Computed values

| Formula | Symmetry | Case | Method | Electron affinity [eV] |
|---|---|---|---|---|
| Ag2CrO2(PO4) | C2/m | (20-1) surface, ending in 2 Ag over O, from the bulk band edges | hybrid DFT (HSE06) | 5.43 |